Calculated properties

[harmonic transition-state theory on optB88-vdW//rev-vdW-DF2] CH3C(O)2CHC(CH3)O(ads) → CH3C(O)2CHC(CH2)O(ads) + H(ads) on the Ir(100) surface (remark: the same calculation in rev-vdW-DF2 missed its lab check on barriers): log10 of the forward rate constant in s⁻¹ at 200 °C = 9.3, log10 of the forward rate constant in s⁻¹ at 300 °C = 10.0, log10 of the forward rate constant in s⁻¹ at 400 °C = 10.5, log10 of the reverse rate constant in s⁻¹ at 300 °C, per site at unit coverages = 3.5